Mg3NbN3F (R3m, rhombohedral)
functional: r²SCAN, for the best-conducting or the mean polarisation
ħω at interband Im ε = 1 (best-conducting or mean polarization): 0.87 eV

Y2NH2 (P-3m1, trigonal)
functional: r²SCAN+D4, for the best-conducting or the mean polarisation
ħω at interband Im ε = 1 (best-conducting or mean polarization): 0.96 eV

In3Se2S2 (R-3m, rhombohedral)
functional: r²SCAN+rVV10, for the best-conducting or the mean polarisation
ħω at interband Im ε = 1 (best-conducting or mean polarization): 1.99 eV
lowest plasmon excitation energy (polarization-averaged or polarized along the best-conducting direction): 1.34 eV

Ba3AlO4 (I4/mcm, tetragonal)
functional: r²SCAN, for the best-conducting or the mean polarisation
ħω at interband Im ε = 1 (best-conducting or mean polarization): 1.32 eV
lowest plasmon excitation energy (polarization-averaged or polarized along the best-conducting direction): 0.81 eV